crystal & space group & system & theory & energy of cleavage [J/m2] \\
\hline
monoclinic titanium molybdenum rhenium sulfide (TiMoReS$_{6}$) & No. 8 & 2D sheet, 1L nanosheet & rVV10 & 0.5 \\
monoclinic Ta$_{2}$Pt$_{3}$S$_{2}$Se$_{8}$ & No. 12 & 2D sheet, 2 layers thick & r2SCAN+D3(BJ) & 0.5 \\